Computed values

crystal & system & functional & remark & core-level Zr 3d5/2 binding-energy shift (relative to the substrate's own line) [eV] \\
\hline
bare monoclinic ZrO2(-111) & surface Zr atom (bonded to 6 O, and to Cl of the adsorbate; 1.3 Å below the adsorbate-free surface's top heavy atom; one of 4 alike) beside reacted Si2Cl6 (split into Cl4Si2 (on O and Zr) and 2 × Cl (on Zr)), coverage 0.75 per nm² & PBEsol ΔSCF on r2SCAN+rVV10 geometries & its lab check passed, but had no case like this; other products may be lower; less sure for a transition metal in a compound & -0.03 \\